When H2 adsorbed on a full inhibitor layer of butanal (bound by butanal → C4H7O* + ½ H2; 4.0 per nm²) on clean W(110) (1.48 nm² cell, gas at 10 Pa) is calculated with transition-state theory on rev-vdW-DF2//r2SCAN+rVV10 (remark: r2SCAN+rVV10 missed its lab check on layers' densities and losses), the log10 θ_mol,eq (fractional, non-reactive) at 250 °C is -8.3.
We ran transition-state theory on rev-vdW-DF2//r2SCAN+rVV10 on bis(tert-butylimido)bis(dimethylamido)molybdenum adsorbed on a full inhibitor layer of acetic acid (bound by AcOH + OH* → C2H3O2* + H2O; 3.4 per nm²), less one molecule per cell, on amorphous SiO₂ film surface with an areal OH density of 4.1/nm² (1.45 nm² cell, gas at 10 Pa) (remark: not checked against measurements; one patch of a glass that a learned potential made; the slab has a lower form; with estimated vibrations) and found that its log10 θ_mol,eq (fractional, non-reactive) at 250 °C is -8.9.
When 1-hexyne adsorbed on amorphous Al2O3 with 7.2 OH per nm² (1.11 nm² cell, gas at 10 Pa) is calculated with transition-state theory on HSE06-D3(BJ)//r2SCAN+rVV10 (remark: not checked against measurements; includes a surface proton's move; one patch of a glass that a learned potential made; the slab has a lower form), the log10 θ_mol,eq (fractional, non-reactive) at 250 °C is -4.5.
We ran transition-state theory on rev-vdW-DF2//r2SCAN+rVV10 on ethanol adsorbed on clean Ru(0001) (1.01 nm² cell, gas at 10 Pa) (remark: this method missed its lab check on desorption) and found that its log10 θ_mol,eq (fractional, non-reactive) at 250 °C is -4.8.